Calculated properties

We ran PBEsol on N substituting for C (site 3 of 5) in NbTaSi3C5 (P3m1) (20% N) and found that its lattice constant a is 3.155 Å, its c lattice constant is 13.46 Å, its ⟨dNN⟩ (dopant site, 4-fold coordination) is 1.932 Å and its lattice volume change on a per-atom basis is -1.307 %.
We ran r²SCAN+D3(BJ) on S-site P (P(S)) (next to 1 Mo and 2 Ti) in TiMo3S2Se6 (Cm) (1 of 4 replaced) and found that its lattice constant a is 26.03 Å, its unit-cell parameter b is 3.307 Å, its c lattice constant is 5.745 Å, its ⟨dNN⟩ (dopant site, 3-fold coordination) is 2.401 Å and its lattice volume change on a per-atom basis is 0.233 %.
We ran r2SCAN on Ba-site Sr (Sr(Ba)) in BaLa2O4 (Fd-3m) (1 of 4 replaced) and found that its lattice constant a is 10.45 Å, its ⟨dNN⟩ (dopant site, 4-fold coordination) is 2.493 Å and its lattice volume change on a per-atom basis is -1.237 %.
When Cd2Zn5Te7 (R3m) is calculated with r2SCAN, the lattice constant a is 4.402 Å and the c lattice constant is 76.08 Å.
We ran r2SCAN on W6Mo (C2/m) and found that its lattice constant a is 18.22 Å, its unit-cell parameter b is 4.481 Å, its c lattice constant is 2.747 Å, its mass per unit volume is 17.85 g cm⁻³, its average distance from each atom to its closest neighbor is 2.744 Å and its angle β between the conventional lattice vectors a and c is 95.80 deg.
We ran r2SCAN on Ba2Zn4In3Sn (P-4m2) and found that its lattice constant a is 4.713 Å and its c lattice constant is 11.48 Å.
We ran r2SCAN on Ti-site Ta (Ta(Ti)) in Mg2TiGa (P4/mmm) (1 of 8 replaced) and found that its lattice constant a is 4.052 Å, its c lattice constant is 4.324 Å, its ⟨dNN⟩ (dopant site, 12-fold coordination) is 2.923 Å and its lattice volume change on a per-atom basis is -0.221 %.
When Ga-site Pb (Pb(Ga)) (site 2 of 5) in Ga5As4Sb (Cm) (1 of 15 replaced) is calculated with r2SCAN, the lattice constant a is 7.160 Å, the unit-cell parameter b is 4.133 Å, the ⟨dNN⟩ (dopant site, 4-fold coordination) is 2.746 Å and the lattice volume change on a per-atom basis is 3.176 %.
We ran r²SCAN+D3(BJ) on rhombohedral Bi2Te3 (R-3m) and found that its lattice constant a is 4.393 Å. Measurements on it find a = 4.383, c = 30.487 Å (hexagonal).
When Te-site Bi (Bi(Te)) (next to 4 Zn) in MgCdZn2Te4 (P3m1) (1 of 16 replaced) is calculated with r2SCAN, the lattice constant a is 4.440 Å, the c lattice constant is 14.83 Å, the ⟨dNN⟩ (dopant site, 4-fold coordination) is 2.725 Å and the lattice volume change on a per-atom basis is 0.502 %.
We ran PBEsol on Sr-site Eu (Eu(Sr)) (next to 4 Rh and 4 Si) in Sr2Rh2GeSi (P4mm) (1 of 8 replaced) and found that its lattice constant a is 4.094 Å, its c lattice constant is 8.284 Å, its ⟨dNN⟩ (dopant site, 8-fold coordination) is 3.162 Å and its lattice volume change on a per-atom basis is -1.949 %.
We ran r2SCAN on O substituting for C (site 1 of 6) in TiHf4NbC6 (P3m1) (1 in 24) and found that its lattice constant a is 3.228 Å, its c lattice constant is 15.78 Å, its ⟨dNN⟩ (dopant site, 6-fold coordination) is 2.352 Å and its lattice volume change on a per-atom basis is -0.218 %.